DFT results

crystal, space group, system, theory, net spin moment [μB/atom]
Ti₂CrN₃, Immm, +4.5% shear strain between [100] and [010], DFT (PBE), 0.33